DFT results

| compound | symmetry | case | method | remark | result |
|---|---|---|---|---|---|
| Hf3Zr2S4Se6 | - | Sb substituting for Hf (next to 6 Se) in a sheet, 1 in 6 | DFT (r2SCAN) | - | energy of substitution 4.46 eV |
| Ba2AgSi | R3m | (11-20) face, d_slab = 9.1 Å | DFT (r2SCAN) | - | calculated band gap 0.00 eV |
| chalcopyrite BeGeAs2 | - | (110) face, d_slab = 7.6 Å | MACE-MPA-0 (machine-learned potential) | - | surface energy σ 0.68 J m⁻² |
| BaTeO4 | P21/c | (001) surface, 6.8 Å film | hybrid DFT (HSE06) | - | CBM depth below vacuum 2.05 eV |
| Ba2SbAs3P2 | P1 | - | hybrid DFT (HSE06) | - | energy relative to the composition-weighted average of BaAs2P and BaSb2P in their C2/m forms 10.84 meV atom⁻¹ |
| beta-KSiH3 | - | - | evGW0@r²SCAN | - | calculated largest gap near E_F 4.682 eV; calculated energy gap between occupied and unoccupied states 4.682 eV |
| Sc4In3AlN8 | R3m | - | SCAN+rVV10 | doubtful: it includes the strain energy of another functional's geometry | formation energy from the elements -1.26 eV per atom |
| Pb7Se4Te3 | Cm | neutral native Te interstitial (Te_i), 42-site supercell, all Δμ = 0 relative to the elemental phases | MS2 | doubtful: it includes the strain energy of another functional's geometry | formation energy E_f 1.63 eV |
| Bi2Sb2Te3 | R-3m | (11-20) face, d_slab = 6.6 Å | MS-B86bl | - | work function φ 4.36 eV |
| Au4GaSnSb2 | I4/mmm | (100) face, d_slab = 5.6 Å | DFT-LDA | doubtful: it includes the strain energy of another functional's geometry | surface energy σ 0.73 J m⁻² |
| Cs2BrClF2 | I4mm | - | AM05 | - | calculated largest gap near E_F 2.727 eV; calculated energy gap between occupied and unoccupied states 2.727 eV |
| LaBi3 | - | (100) film, about 9 Å thick ({110} on the underlying tetragonal axes) | v2-sregTM | - | average DOS within approximately ±0.2 eV of the Fermi level 0.623 states/eV per atom |
| Ba4Sr3MgSi4 | Pm | - | DFT (PBEsol) | - | incompressibility 31 GPa |
| Mg2ScPd | F-43m | (110) face, d_slab = 7.1 Å | DFT (PBEsol) | - | work function φ 3.78 eV |
| Ti4Rh5Al | P4/mmm | (101) face, d_slab = 5.7 Å | DFT (r2SCAN) | - | work function φ 4.05 eV |
| Tl2ReCl2Br4 | C2/m | (110) surface, 11.5 Å film | DFT (PBEsol) | not the ground state | E_vac − E_VBM 5.46 eV |